Computed values

With DFT (PBEsol), we obtain for a neutral titanium vacancy defect (VTi) (site 2 of 2) in TiTaNbC₃ [Pm, no. 6] (24-atom supercell) a density of states within about 0.4 eV of the Fermi level of 0.272 states/eV per atom. With rev-vdW-DF2, we obtain for NbWS₃Te [P3m1, no. 156] (remark: doubtful) a density of states within about 0.4 eV of the Fermi level of 0.479 states/eV per atom. Calculations on Mg substituting for Ti in alpha-Ti [P63/mmc] (4.17% Mg) with DFT (PBE) yield a density of states within about 0.4 eV of the Fermi level of 1.252 states/eV per atom. With revPBE, we obtain for Ta₉FeCoS₆ [P-6, no. 174] (remark: doubtful) a density of states within about 0.4 eV of the Fermi level of 0.527 states/eV per atom. Calculations on a neutral native tin interstitial (Snᵢ) in ordered Sn₀.₂₅Ge₀.₇₅ [P6₃mc, no. 186] (32-atom supercell) with PBE+D3(BJ) yield a density of states within about 0.4 eV of the Fermi level of 0.224 states/eV per atom. Calculations on a neutral interstitial boron atom (Bᵢ) in TiNi₂AuZn₂ [P4mm, no. 99] (24-atom supercell) with WC yield a density of states within about 0.4 eV of the Fermi level of 0.626 states/eV per atom. Calculations on tin on the antimony site (SnSb) (7-fold site) in Ir3Ge7-type molybdenum antimonide (doped with 7.14% tin) with DFT (r2SCAN) yield a density of states within about 0.4 eV of the Fermi level of 0.864 states/eV per atom. Calculations on C15 YIr₂ [Fd-3m, no. 227] with LAK yield a density of states within about 0.4 eV of the Fermi level of 0.653 states/eV per atom.